DFT results

[DFT-PBEsol] Hf₃SnSe₂S₆, Se(S)× (next to 2 Hf and 1 Sn) in a sheet, supercell size: 36 atoms, reference: pure elements: formation energy = 0.3 eV
[PET-OMat-S (machine-learned potential)] CuCrSe2 [R3m], neutral Cr vacancy, 28-atom cell, from the pure elements: formation energy = 1.5 eV